First-principles data

MgTiZnIn (Pmmm, #47) / r2SCAN / shear modulus of elasticity: 54.3 GPa / Young modulus: 133 GPa / Poisson's ratio: 0.22 / mass per unit volume: 5.80 g/cm3 / B: 79.7 GPa / A^U: 0.33
ScZrGa6 (P4/mmm) / r2SCAN / E_f: -0.51 eV atom⁻¹
tricalcium uranate (Ca3UO6) (P21/c, #14) / r2SCAN+SOC / SOC-induced valence-band spin splitting: 0.00 meV / valence-band spin-splitting coefficient α: 0.00 eV Å / spin-splitting energy ΔE (CB): 0.00 meV / linear spin-splitting coefficient of the conduction band: 0.00 eV Å
Nb2Fe6B (I4/mmm, #139) / r2SCAN / product of resistivity and electron mean free path along the least favourable axis: 18.4 ×10⁻¹⁶ Ω m²